First-principles data

According to r²SCAN+U, the (101) surface of In2TiO3 in Pnma (ending in In over In and O) has an outer atoms move out from slab middle (In) of -0.03 Å.

According to DFT (r2SCAN), the (010) Cu2MnGeS4 surface in Pmn2_1 (2 S termination above 2 Cu, from the bulk band edges) has an electron affinity of 4.1 eV.